DFT results

compound  case  method  remark  parent-crystal ΔE vs. bulk monoclinic (P21/c) [meV per cation]
free-standing (111) slab of polar orthorhombic (Pca21) ZrO2 with 5 cation layers  polar axis: c, surface substitution: O by NH, 4 per face, cell area: 46 Å²  r²SCAN+rVV10  not checked against measurements  34.8
t-HfO2 (001) slab in vacuum (P42/nmc, 6 cation layers)  Miller indices referred to a 3.6 × 3.6 × 5.2 Å cell, 1 HCl adsorbed per 25 Å² surface cell on each side  r²SCAN+rVV10  not checked against measurements  127.8
free-standing (111) slab of polar orthorhombic (Pca21) Hf0.5Zr0.5O2 with 5 cation layers  spontaneous polarization along c, Hf/Zr/Hf/Zr plane sequence, 2 OH⁻/45 Å² added to the + face, 2 H⁺/45 Å² to the − face  r²SCAN+rVV10  not checked against measurements  38.7